Simulation summary

compound  symmetry  theory  remark  highest zone-center phonon [cm-1]
BaAg2GaS4  I-42m  PBEsol  without LO-TO splitting  339
Rh  R-3m  HSE06  without LO-TO splitting  227